First-principles data

According to DFT (r2SCAN), C at the Σ7 (321)[-111] symmetric tilt grain boundary in fcc Cu (most stable site, one solute atom per 0.96 nm²) has a smallest C-Cu spacing around the C solute of 1.98 Å, a Bader charge of solute C of -1.00 e and a Voronoi polyhedral volume of the C solute atom of 7.9 Å³.